First-principles data

According to transition-state theory on r2SCAN+rVV10 (no better than guessing on published processes), the initial uptake of MoCl5 after the inhibitor butanal (100 Pa; a layer with a one-molecule gap in each cell wherever it stays) on pristine Mo(110) compared with an amorphous Si₃N₄ surface carrying 4.3 NH₂ and 4.3 NH groups per nm² (gas-phase precursor at a pressure of 10 Pa) (remark: this method missed its lab check on sticking probabilities; first steps on ideal surfaces, not a film's selectivity; one patch of a glass that a learned potential made; the slab has a lower form; this approach missed its lab check on selectivity; uptake on Mo(110) is rough; uptake on Si3N4 may be too high) has a log10 of the relative uptake rate on Mo(110) versus Si₃N₄ at 250 °C of 0.0 and a log10 of the relative uptake rate on Mo(110) versus Si₃N₄ at 400 °C of 0.1.